Simulation summary

I [P2/c, monoclinic], neutral Xe interstitial (Xe_i), 32-atom simulation cell, with respect to the elemental phases | r2SCAN+D3(BJ) (remark: doubtful: it includes the strain energy of another functional's geometry) | E_f 1.9 eV
NiSe [R-3m], sheet, 1 layer | r2SCAN+D3(BJ) | cleavage energy 0.6 J/m2